Simulation summary

r2SCAN+rVV10 + harmonic transition-state theory on rescaled rev-vdW-DF2 geometries and vibrations predicts that outward diffusion of O at the Cu(100) surface (1.7 O atoms/nm², from its most stable site up to 2.15 Å deep to that on the surface) has a lg(k/s⁻¹) at 200 °C of 12.6, a lg(k/s⁻¹) at 300 °C of 12.7 and a lg(k/s⁻¹) at 400 °C of 12.7.
r2SCAN meta-GGA gives a Zn atom (bonded to 4 O; 3.25 Å from the defect) at an O vacancy holding two H (charge 0; as two H on metals; the missing O was bonded to 1 In and 3 Zn; nearest metals Zn at 2.1 Å, Zn at 2.1 Å, Zn at 2.3 Å, In at 2.3 Å and Zn at 3.2 Å) in amorphous In-Zn-O with In:Zn = 1:3 (remark: not checked against measurements; a learned potential made the glass; with the core hole its sign may differ) a Zn 1s binding energy shift without final-state effects, relative to the Zn average in the defect-free film of -0.23 eV and an initial-state contribution to the Zn 1s binding energy shift, referenced to the same atom with no defect present of -0.08 eV.
rev-vdW-DF2 predicts that the OH-covered N-terminated ε-TaN(10-11) surface (1.12 nm² cell) (remark: at best metastable in rev-vdW-DF2) has a work function at a coverage of 11.6 per nm² of 4.64 eV, a mean atoms-in-molecules (Bader) net charge per adsorbate at 11.6 per square nanometre of -0.60 e, a work function at a coverage of 12.5 per nm² of 4.81 eV and a mean atoms-in-molecules (Bader) net charge per adsorbate at 12.5 per square nanometre of -0.59 e.
ωB97M(2)//PBE0-D3(BJ) gives the gas-phase reaction MoCl4(PMe3)2 + SiH4 → MoHCl3(PMe3)2 + SiH3Cl (remark: not checked against measurements) a 298 K reaction enthalpy of 15.2 kJ/mol.